{"formula": "LiB13C2", "sg": "Imma", "case": "T/K = 600", "xc": "r2SCAN meta-GGA", "a-axis lattice thermal conductivity [W/m-K]": 11, "lattice thermal conductivity along [010] [W/m-K]": 7.8, "κL along c [W/m-K]": 11}
{"formula": "Gd2HfO5", "sg": "Cmcm", "case": "T/K = 600", "xc": "r2SCAN meta-GGA", "a-axis lattice thermal conductivity of a single 100 nm grain [W/m-K]": 3.8, "phonon thermal conductivity in the b direction inside one 100 nm grain [W/m-K]": 2.4, "intragrain lattice thermal conductivity along c for a grain size of 100 nm [W/m-K]": 3.9}
{"formula": "AgPd2S3", "sg": "P-3m1", "case": "T/K = 600", "xc": "r2SCAN meta-GGA", "wavenumber below which modes carry 50% of the heat in a polycrystal with 100 nm grains [1/cm]": 53, "wavenumber below which modes carry 90% of the heat in a polycrystal with 100 nm grains [1/cm]": 268}
{"formula": "La2NiCoO6", "sg": "R-3", "case": "T/K = 600", "xc": "r²SCAN+U", "wavenumber below which modes carry 50% of the heat in a polycrystal with 100 nm grains [1/cm]": 95, "wavenumber below which modes carry 90% of the heat in a polycrystal with 100 nm grains [1/cm]": 452}
{"formula": "MgAl2Si6O16", "sg": "P1", "case": "electrons", "xc": "HSE06 + SOC", "Seebeck coefficient S at T = 600 K and doping concentration 1e+18 cm⁻³ [μV/K]": -501, "Seebeck coefficient S at T = 600 K and doping concentration 1e+19 cm⁻³ [μV/K]": -306, "Seebeck coefficient S at T = 600 K and doping concentration 1e+20 cm⁻³ [μV/K]": -130}
{"formula": "Cu2MnGeS4", "sg": "I-42m", "xc": "r2SCAN meta-GGA", "rms thermal displacement of Cu atoms parallel to c at 298 K [Å]": 0.128, "r.m.s. amplitude of thermal vibration of Cu transverse to the c-axis at T = 298 K [Å]": 0.124, "rms thermal displacement of Mn atoms parallel to c at 298 K [Å]": 0.124, "r.m.s. amplitude of thermal vibration of Mn transverse to the c-axis at T = 298 K [Å]": 0.106, "rms thermal displacement of Ge atoms parallel to c at 298 K [Å]": 0.087, "r.m.s. amplitude of thermal vibration of Ge transverse to the c-axis at T = 298 K [Å]": 0.089}
{"formula": "CaSn4Te5", "sg": "Immm", "xc": "r²SCAN and r²SCAN+rVV10", "high-frequency dielectric constant ε∞": 30.3, "index of refraction": 5.51, "optical anisotropy Δn": 1.130, "reflectivity below the band gap": 0.480, "electronic polarizability [Å³ per formula unit]": 69.1, "highest longitudinal-optic (LO) polar mode frequency [1/cm]": 184}
{"formula": "Ag6GeO4(SO4)", "sg": "I4_1/amd", "case": "hole carriers", "xc": "HSE06 + SOC", "Seebeck coefficient S at T = 900 K and doping concentration 1e+18 cm⁻³ [μV/K]": 22, "Seebeck coefficient S at T = 900 K and doping concentration 1e+19 cm⁻³ [μV/K]": 440, "Seebeck coefficient S at T = 900 K and doping concentration 1e+20 cm⁻³ [μV/K]": 269, "Seebeck coefficient S at T = 900 K and doping concentration 1e+21 cm⁻³ [μV/K]": 90}
{"formula": "ThV2O7·2H2O", "sg": "P-1", "xc": "r2SCAN meta-GGA", "static dielectric constant κ": 11.1}
{"formula": "GaAl2VO6", "sg": "R3", "case": "T/K = 600", "xc": "r²SCAN+U", "third-order anharmonic force in classically sampled thermal configurations as a percent of the harmonic force": 17, "Γ_4ph as a percentage of Γ_total for heat-carrying phonons": 6, "percent of lattice heat conduction due to interband phonon tunneling": 16}
{"formula": "Sr2BiIn3O8", "sg": "R3m", "xc": "r2SCAN meta-GGA", "heat capacity per unit mass at constant volume and 298 K [J g⁻¹ K⁻¹]": 0.341}
{"formula": "EuZrS3", "sg": "Pnma", "case": "T/K = 300", "xc": "r2SCAN meta-GGA", "lattice thermal conductivity (kL) [W/m-K]": 2.1, "kL (no isotope scattering) [W/m-K]": 2.1, "lattice thermal conductivity κL for 100 nm grains [W/m-K]": 1.6, "phononic thermal diffusivity [mm²/s]": 1.3, "constant-volume heat capacity [MJ/(m³ K)]": 1.67, "heat-capacity-weighted anharmonic linewidth (% of frequency)": 2.8}
{"formula": "In2(N2H6)F8·2H2O", "sg": "P-1", "xc": "r²SCAN+rVV10", "average N vibrational frequency ωav [1/cm]": 743, "average H vibrational frequency ωav [1/cm]": 1733, "average In vibrational frequency ωav [1/cm]": 177, "average O vibrational frequency ωav [1/cm]": 458, "average F vibrational frequency ωav [1/cm]": 271}
{"formula": "La5B2N6", "sg": "C2/m", "xc": "r2SCAN meta-GGA", "unscreened plasma energy ħω_pl [eV]": 1.9, "r.m.s. band velocity at the Fermi level [×10⁶ m/s]": 0.49, "density of states at the Fermi level for both spins [per eV per atom]": 0.09, "electron–phonon mass-enhancement parameter λ": 0.24, "electron–phonon transport coupling constant λtr": 0.21, "energy below which phonons contribute 50% of the transport coupling constant λtr [meV]": 28}
{"formula": "epsilon-ferric oxyhydroxide", "sg": "Pmn2_1", "xc": "r²SCAN+U", "average Fe vibrational frequency ωav [1/cm]": 247, "average O vibrational frequency ωav [1/cm]": 444, "average H vibrational frequency ωav [1/cm]": 1673}
{"formula": "BaCaVF6", "sg": "P-31c", "xc": "r²SCAN+U and HSE06", "static dielectric constant κ": 7.9}